Calculated properties

amorphous indium-zinc oxide (1:2 In:Zn), Zn atom (bonded to 4 O; 2.57 Å from the defect) at interstitial H (charge +1; as a hydroxyl; nearest metals Zn at 2.4 Å, Zn at 2.6 Å, Zn at 2.6 Å, In at 2.7 Å and Zn at 2.8 Å) by LAK on r²SCAN geometries (remark: such values missed their lab check; a learned potential made the glass) -> C_Q (e²qQ/h) of ⁶⁷Zn -15.8 MHz
amorphous InGaZnO4 of low density (4.75 g/cm³), Zn atom (bonded to 4 O; 3.30 Å from the defect) at an O vacancy holding two H (charge 0; as two H on metals; the missing O was bonded to 1 In and 3 Zn; nearest metals Zn at 1.9 Å, In at 2.0 Å, Zn at 2.1 Å, Zn at 2.9 Å and Zn at 3.1 Å) by LAK on r²SCAN geometries (remark: such values missed their lab check; a learned potential made the glass) -> C_Q (e²qQ/h) of ⁶⁷Zn -21.6 MHz
amorphous phase of In-Ga-Zn-O with 1:1:2 cation stoichiometry, Zn atom (bonded to 4 O at 1.97 to 2.02 Å), pristine, quenched model 5 by DFT (r2SCAN) (remark: such values missed their lab check; a learned potential made the glass) -> C_Q (e²qQ/h) of ⁶⁷Zn -10.6 MHz, quadrupolar asymmetry parameter ηQ 0.56
amorphous In-Zn oxide (In:Zn = 1:3), Zn atom (bonded to 4 O at 1.86 to 2.08 Å), defect-free, quenched sample 4 by r²SCAN with semicore states (remark: such values missed their lab check; a learned potential made the glass) -> C_Q (e²qQ/h) of ⁶⁷Zn -29.3 MHz
amorphous phase of In-Ga-Zn-O with 2:1:3 cation stoichiometry, Zn atom (bonded to 4 O; to 3 O without the defect; 3.04 Å from the defect) at an O vacancy (charge 0; the missing O was bonded to 2 In, 1 Ga and 1 Zn; nearest metals In at 1.9 Å, In at 2.2 Å, Ga at 2.4 Å, Zn at 3.0 Å and Zn at 3.4 Å) by DFT (r2SCAN) (remark: such values missed their lab check; a learned potential made the glass; includes a lasting rearrangement of the glass) -> C_Q (e²qQ/h) of ⁶⁷Zn -28.2 MHz, quadrupolar asymmetry parameter ηQ 0.74
amorphous indium-zinc oxide (1:5 In:Zn), Zn atom (bonded to 4 O; to 5 O without the defect; 2.41 Å from the defect) at an O vacancy (charge +2; the missing O was bonded to 4 Zn; nearest metals Zn at 2.0 Å, Zn at 2.4 Å, Zn at 2.4 Å, Zn at 2.5 Å and Zn at 3.2 Å) by DFT (r2SCAN) (remark: such values missed their lab check; a learned potential made the glass; includes a lasting rearrangement of the glass) -> C_Q (e²qQ/h) of ⁶⁷Zn 22.5 MHz, quadrupolar asymmetry parameter ηQ 0.59
amorphous gallium-zinc oxide (1:5 Ga:Zn), Zn atom (bonded to 3 O; 3.90 Å from the defect) at an O vacancy (charge +2; the missing O was bonded to 4 Zn; nearest metals Zn at 2.3 Å, Zn at 2.7 Å, Zn at 2.8 Å, Zn at 3.4 Å and Zn at 3.7 Å) by LAK on r²SCAN geometries (remark: such values missed their lab check; a learned potential made the glass) -> C_Q (e²qQ/h) of ⁶⁷Zn 54.5 MHz
amorphous indium-zinc oxide (1:1 In:Zn), Zn atom (bonded to 3 O; to 4 O without the defect; 2.52 Å from the defect) at interstitial H (charge -1; as a hydroxyl; nearest metals Zn at 2.5 Å, Zn at 2.5 Å, Zn at 2.6 Å, In at 2.6 Å and In at 2.6 Å) by DFT (r2SCAN) (remark: such values missed their lab check; a learned potential made the glass; metals trap two of the electrons, and in HSE06 such forms are almost never as stable as charge +1) -> C_Q (e²qQ/h) of ⁶⁷Zn 46.3 MHz, quadrupolar asymmetry parameter ηQ 0.62
amorphous phase of In-Ga-Zn-O with 4:2:3 cation stoichiometry, Zn atom (bonded to 5 O at 1.96 to 2.10 Å), pristine, quenched model 4 by LAK on r²SCAN geometries (remark: such values missed their lab check; a learned potential made the glass) -> C_Q (e²qQ/h) of ⁶⁷Zn 19.9 MHz
amorphous In-Ga-Zn oxide (In:Ga:Zn = 5:1:6), Zn atom (bonded to 4 O; 3.64 Å from the defect) at interstitial H (charge -1; as H on metal; nearest metals Zn at 1.9 Å, In at 2.0 Å, In at 2.2 Å, Zn at 3.2 Å and Ga at 3.3 Å) by HSE06 on r²SCAN geometries (remark: such values missed their lab check; a learned potential made the glass; usually not the lowest form at this charge) -> C_Q (e²qQ/h) of ⁶⁷Zn -26.0 MHz
amorphous In-Ga-Zn oxide (In:Ga:Zn = 3:1:1), Zn atom (bonded to 4 O at 1.95 to 2.02 Å), defect-free, quenched sample 1 by LAK on r²SCAN geometries (remark: such values missed their lab check; a learned potential made the glass) -> C_Q (e²qQ/h) of ⁶⁷Zn -14.9 MHz
amorphous phase of In-Ga-Zn-O with 1:3:2 cation stoichiometry, Zn atom (bonded to 4 O; to 5 O without the defect; 2.59 Å from the defect) at an O vacancy (charge 0; the missing O was bonded to 2 In, 1 Ga and 1 Zn; nearest metals In at 1.4 Å, Ga at 1.6 Å, In at 2.5 Å, Zn at 2.6 Å and Ga at 3.7 Å) by DFT (r2SCAN) (remark: such values missed their lab check; a learned potential made the glass) -> C_Q (e²qQ/h) of ⁶⁷Zn 25.9 MHz, quadrupolar asymmetry parameter ηQ 0.32
amorphous phase of In-Ga-Zn-O with 3:1:2 cation stoichiometry, Zn atom (bonded to 4 O and 1 H; to 4 O without the defect; 2.16 Å from the defect) at interstitial H (charge -1; as H on metal; nearest metals Ga at 1.7 Å, In at 1.9 Å, Zn at 2.2 Å, Ga at 3.0 Å and In at 3.4 Å) by DFT (r2SCAN) (remark: such values missed their lab check; a learned potential made the glass; the structure isn't a minimum in HSE06; usually not the lowest form at this charge) -> C_Q (e²qQ/h) of ⁶⁷Zn 24.0 MHz, quadrupolar asymmetry parameter ηQ 0.87
amorphous phase of In-Ga-Zn-O with 1:3:6 cation stoichiometry, Zn atom (bonded to 4 O; to 5 O without the defect; 3.62 Å from the defect) at an O vacancy holding two H (charge +2; as one H on metal and a hydroxyl; the missing O was bonded to 1 In, 1 Ga and 2 Zn; nearest metals Ga at 1.9 Å, Zn at 2.0 Å, Zn at 2.2 Å, In at 3.1 Å and Ga at 3.5 Å) by LAK on r²SCAN geometries (remark: such values missed their lab check; a learned potential made the glass; the sign means little, as η is near 1) -> C_Q (e²qQ/h) of ⁶⁷Zn 18.9 MHz
amorphous Ga-Zn oxide (Ga:Zn = 1:2), Zn atom (bonded to 4 O; 3.13 Å from the defect) at interstitial H (charge -1; as H on metal; nearest metals Zn at 1.7 Å, Zn at 1.7 Å, Zn at 2.8 Å, Ga at 2.8 Å and Zn at 3.1 Å) by HSE06 on r²SCAN geometries (remark: such values missed their lab check; a learned potential made the glass; usually not the lowest form at this charge) -> C_Q (e²qQ/h) of ⁶⁷Zn 31.0 MHz
amorphous In-Ga-Zn oxide (In:Ga:Zn = 5:1:3), Zn atom (bonded to 5 O at 1.98 to 2.08 Å), defect-free, quenched sample 4 by LAK on r²SCAN geometries (remark: such values missed their lab check; a learned potential made the glass) -> C_Q (e²qQ/h) of ⁶⁷Zn 22.1 MHz